Mg2Cd3Te5 in Imm2, (100) surface, 4.6 Å film
functional: TM
remark: doubtful: it includes the strain energy of another functional's geometry
surface energy γ: 0.30 J m⁻²

hexagonal Ti2FeAl3 in P6_3/mmc, (10-10) surface plane, 13.1-Å-thick slab
functional: EAM (force field)
surface energy γ: 1.12 J m⁻²

orthorhombic MgLa2 in Cmcm, (001) surface plane, 14.3-Å-thick slab
functional: HSE12s
remark: doubtful: it includes the strain energy of another functional's geometry
surface energy γ: 0.77 J m⁻²

orthorhombic SrIrO3, (100) surface plane, 11.2-Å-thick slab
functional: r²SCAN+SOC
remark: doubtful: it includes the strain energy of another functional's geometry
surface energy γ: 1.43 J m⁻²

Mg6PtAg2 in P-3m1, (10-11) surface, 3.7 Å film
functional: r²SCAN+SOC
remark: doubtful: it includes the strain energy of another functional's geometry
surface energy γ: 0.95 J m⁻²

tetragonal CoTi2Ge2 in P4/mbm, (100) surface plane, 9.1-Å-thick slab
functional: PET-OMat-S (machine-learned potential)
surface energy γ: 1.74 J m⁻²

Ti3Co2 in P4/mmm, (110) surface, 4.2 Å film
functional: DFT-PBEsol
surface energy γ: 1.94 J m⁻²

LiLa2ReO6 in P21/c, (010) surface, 8.5 Å film
functional: r²SCAN+rVV10
remark: doubtful: it includes the strain energy of another functional's geometry
surface energy γ: 1.39 J m⁻²

VCr in Imma, (110) surface, 4.7 Å film
functional: PET-OMat-S (machine-learned potential)
surface energy γ: 3.03 J m⁻²

tetragonal Co5Si in P4/mmm, (110) surface plane, 7.3-Å-thick slab
functional: PET-OMat-S (machine-learned potential)
surface energy γ: 2.15 J m⁻²

CsKPt2O4 in Amm2, (010) surface, 12.7 Å film
functional: DFT-PBEsol
surface energy γ: 0.14 J m⁻²

Mg2Pt in I4/mcm, (101) surface, 14.7 Å film
functional: r²SCAN+SOC
surface energy γ: 1.24 J m⁻²

monoclinic Ru3CoNi2 in Cm, (010) surface plane, 7.8-Å-thick slab
functional: BEEF-vdW
remark: doubtful: it includes the strain energy of another functional's geometry
surface energy γ: 2.63 J m⁻²

D03 Fe3Ge, (110) surface plane, 8.0-Å-thick slab
functional: PET-OMat-S (machine-learned potential)
surface energy γ: 1.76 J m⁻²

ilmenite-type ZnTiO3, (10-11) surface plane, 12.5-Å-thick slab
functional: rigid-ion Morse (force field)
surface energy γ: 1.66 J m⁻²

perovskite LuGaO3 in Pnma, (100) surface plane, 5.5-Å-thick slab
functional: MACE-MPA-0 (machine-learned potential)
surface energy γ: 1.22 J m⁻²